DFT results

* bixbyite indium sesquioxide [Ia-3], point defect Al_{In}, Wyckoff 8a site with 6 O neighbours, mean distance 2.18 Å, under the most favourable growth conditions, Δμ_Al = -3.66 eV and Δμ_In = -0.02 eV relative to the elemental phases: r2SCAN with HSE06 band edges (remark: not checked against measurements) E_form at the VBM (q = +2) 0.06 eV, E_form at the VBM (q = 0) 0.82 eV, formation energy (EF = Eg/2) 0.82 eV
* hydroxylated α-cristobalite SiO2(101) with 4.9 single silanols per nm², reaction O-HfCl3* + HCOOH → O-HfCl2(O2CH)* + HCl (co-reactant's ligand exchange; following O-H* + HfCl4 → O-HfCl3* + HCl; the grafted Hf is bonded to one O and one OH of the surface), A = 1.63 nm² per surface cell: HSE06-D3(BJ)//r2SCAN+rVV10 (remark: r2SCAN+rVV10 missed its lab check on barriers; the saddle may be that of another motion) activation barrier relative to the adsorbed state 0.94 eV, TS energy vs. separated reactants -0.07 eV, activation energy of the reverse reaction starting from the adsorbed products 0.06 eV, max(Ej − Ei) over all states i and later states j of the reaction path, including the desorbed state 1.10 eV
* intermediate of the gas-phase ligand exchange Cu(P(CH3)3)Cp + AlH3 → CuH(P(CH3)3) + AlH2Cp, spin multiplicity 1, containing both the breaking and the forming bonds: ωB97M-V//ωB97X-D3(BJ) (remark: not checked against measurements) H(298 K) − ΣH(free reactants, 298 K) -102.4 kJ/mol
* β-silicon nitride, point defect Cr_{Si}, charge -1, spin 3/2, about Cs symmetry, nucleus: Si with 4 N at 1.68 to 1.76 Å, 3.0 Å from the atom with the most spin, mean of 2 alike: PBEsol on HSE06 geometries net spin within the atom's Voronoi cell 0.012 electrons
* Ru segregated at the Σ5 (210)[001] symmetric tilt grain boundary in fcc Rh, X_Rh substitutional at the GB, distance to GB plane 3.7 Å, one X atom per 0.81 nm²: r²SCAN (remark: this method missed its lab check) energy of the segregated solute minus that of the solute on a substitutional site in bulk Rh 0.03 eV
* reaction Ru(Me-amd)2* → Ru(CH3NC(CH3)NCH2)(Me-amd)* + H* on Ru(0001), Me-amd: N,N'-dimethylacetamidinate: optB88-vdW//rev-vdW-DF2 (remark: the same calculation in rev-vdW-DF2 missed its lab check) Ea from the adsorbed reactant 0.53 eV
* post-reaction complex of the ligand exchange GeCl4 + Al(CH3)3 → GeCl3CH3 + Al(CH3)2Cl in the gas phase, spin singlet: ωB97M-V//ωB97X-D3(BJ) (remark: not checked against measurements) H(298 K) − ΣH(free reactants, 298 K) -160.2 kJ/mol
* interstitially incorporated Be in amorphous Si3N4, q = +1 e, Fermi level in mid-gap, arithmetic mean over the global-minimum sites of the cells: HSE06 on r2SCAN geometries (remark: not checked against measurements; a learned potential made the glass; the guest binds to a flaw of the glass in some cells; charge or spin leaves the guest in some cells) E_sol vs. isolated Be atom -4.13 eV
* SiH2(NEt2)2 adsorbed on Mo(110), with half a layer of O in threefold hollows (2×1), coverage 0.55 per nm², intact: vdW-DF2 (remark: at best metastable, as a reacted form is lower in r2SCAN+rVV10) shortest H_ads–Mo_surf bond distance 2.04 angstrom
* gaseous IrH2Cl2, name: dichlorodihydridoiridium: ωB97X-D3(BJ) distance between the central Ir atom and a coordinating H atom 1.522 angstrom, distance between the central Ir atom and a coordinating Cl atom 2.223 angstrom, Cl–Ir–Cl interatomic angle 171 °, θ_Cl-Ir-H 93 °, H–Ir–H interatomic angle 76 °
* VSi2 with an amorphous structure, melt-quench model: GGA-PBEsol (remark: not fully relaxed; a learned potential made the glass) characteristic distance from V to its nearest V neighbour 2.73 angstrom, V-to-closest-Si separation (typ.) 2.41 angstrom, characteristic distance from Si to its nearest Si neighbour 2.41 angstrom
* amorphous form of InGaZnO4, Zn atom (bonded to 4 O; 2.93 Å from the defect) at interstitial H (charge +1; as a hydroxyl; nearest metals Zn at 2.4 Å, Ga at 2.5 Å, In at 2.8 Å, In at 2.9 Å and Zn at 2.9 Å): LAK on r2SCAN geometries (remark: such values missed their lab check; a learned potential made the glass; includes a lasting rearrangement of the glass) QCC C_Q for Zn-67 16.3 MHz